{"formula": "a-SiO2 slab with 4.1 surface OH per nm²", "case": "reaction O-H* + GaMe3 → O-GaMe2* + CH4 (GaMe3 = trimethylgallium), 1.45 nm² cell", "xc": "r²SCAN+rVV10", "remark": "one patch of a glass that a learned potential made; the slab has a lower form", "Bader net atomic charge of the reacting H at the saddle point [e]": 0.48, "Bader net atomic charge of the reacting Ga at the saddle point [e]": 1.42, "Bader net atomic charge of the reacting C at the saddle point [e]": -0.49}
{"formula": "a-Si3N4 with an areal density of 4.3 per nm² for NH2 and 4.3 per nm² for NH", "case": "reaction N-H* + MoCl5 → N-MoCl4* + HCl at a full inhibitor layer of butylamine (bound by BuNH2 → C4H11N*; 1.7 per nm²), less one molecule per cell,, 1.16 nm² cell", "xc": "r²SCAN+rVV10", "remark": "an unconfirmed saddle; one patch of a glass that a learned potential made; the slab has a lower form", "Bader net atomic charge of the reacting H at the saddle point [e]": 0.49, "Bader net atomic charge of the reacting Mo at the saddle point [e]": 2.17, "Bader net atomic charge of the reacting Cl at the saddle point [e]": -0.55}
{"formula": "a-HfO2 slab with 6.7 surface OH per nm²", "case": "reaction C4H7O2* + H* → nPrCOOH at a full inhibitor layer of butanoic acid (bound by nPrCOOH + OH* → C4H7O2* + H2O; 5.0 per nm²), 1.19 nm² cell", "xc": "r²SCAN+rVV10", "remark": "one patch of a glass that a learned potential made", "Bader net atomic charge of the reacting H at the saddle point [e]": 0.65}
{"formula": "α-Al2O3(0001), hydroxylated, 15.3 bridging OH groups/nm²", "case": "reaction O-H* + ZrCl4 → O-ZrCl3* + HCl (first ligand exchange), 1.37 nm² cell", "xc": "r²SCAN+rVV10", "Bader net atomic charge on the reacting H atom, transition state [e]": 0.44, "Bader net atomic charge on the reacting Zr atom, transition state [e]": 2.54, "Bader net atomic charge on the reacting Cl atom, transition state [e]": -0.49}